Calculated properties

- cubic SrO₂ [Pa-3]: DFT-r2SCAN E_form -1.99 eV per atom; vs experiment: SrO2 (I4/mmm): formation enthalpy -633.4 kJ/mol (298 K)